| Compound | Space group | System | Functional | Remark | Surface formation energy [J m-2] |
|---|---|---|---|---|---|
| lautite (CuAsS) | Pnma | (010) surface, 7.5 Å film | WC | doubtful: it includes the strain energy of another functional's geometry | 0.50 |
| orthorhombic hafnium germanate | Cmmm, orthorhombic | (100) slab, thickness t = 6.5 Å | CHGNet 0.3.0+D3(BJ) (machine-learned potential) | - | 0.88 |
| orthorhombic ordered PtGe0.5Si0.5 | Pmn21, orthorhombic | (100) slab, thickness t = 5.4 Å | DFT (PBEsol) | - | 1.52 |
| tetragonal Ta2Ga3 | P4/m, tetragonal | (100) slab, thickness t = 16.0 Å | PET-MAD-S 1.6 (machine-learned potential) | - | 1.69 |
| tetragonal LuNi4As2 | P42/mnm, tetragonal | (001) slab, thickness t = 5.6 Å | DFT (PBEsol) | - | 1.84 |
| Cu2O | Pn-3m | (111) surface, 4.9 Å film | PET-MAD-S 1.6 (machine-learned potential) | - | 1.02 |
| monoclinic ordered Hf0.5Ti0.5N | C2/m, monoclinic | (010) slab, thickness t = 13.9 Å | DFT (PBEsol) | - | 2.93 |
| RuB2-type osmium diboride | - | (100) slab, thickness t = 8.6 Å | MS2 | doubtful: it includes the strain energy of another functional's geometry | 2.81 |